Computed values

According to HSE06, the CdZnO₂ (010) surface [#33] (film 3.4 angstroms in thickness) has a γ_surf of 0.78 J/m2.
At the HSE06 level, the point defect Cd_Sb in LaSn₂Sb [#123] (site fraction 1/8) shows an energy of substitution of 0.22 eV.
At the MACE-MPA-0 (machine-learned potential) level, the (10-10) surface of SrAu6Si [R-3m] (7.7 Å film) shows a γ_surf of 0.41 J/m2.
According to LDA, Zr substituting for Y in YTlSeTe [R3m] (1 in 7) (remark: doubtful: the moment doesn't fit the electron count, so bands are partly filled on this k-mesh) has a total magnetic moment per cell of 0.502 Bohr magnetons and a largest local magnetic moment (spin contribution) of 0.293 Bohr magnetons.